Calculated properties

Formula & Space group & Case & Theory & Isotropic hyperfine parameter a for ¹⁷O [MHz] & ¹⁷O anisotropic hfi parameter (A∥ − a)/2 [MHz] & Nuclear quadrupole coupling constant of ¹⁷O [MHz] & Atomic spin population (Voronoi partitioning) [electrons] \\
\hline
monoclinic ZrO2 & P21/c & Si on Zr's site next to Si on Zr's site, charge +1, spin 1/2, about C1 symmetry, nucleus: O with 1 O at 2.13 Å and 3 Zr at 2.16 to 2.21 Å, with the most spin & DD-PBE0 on HSE06 geometries & -73.8 & -93.9 & -8.47 & 0.585 \\